Computed values

At the SevenNet-0 (machine-learned potential) level, MgSc2GeO6 (space group P-6m2) shows an elastic modulus C44 of 91.64 GPa, a ν_H of 0.325, a polycrystalline P-wave velocity of 7.605 km s⁻¹, a polycrystalline shear wave velocity of 3.877 km s⁻¹ and a Debye temperature (elastic) of 572.0 K.
At the PBEsol level, MgCu2SnS4 (space group P-42m, #111) shows a volume of 20.2 Å³ per atom.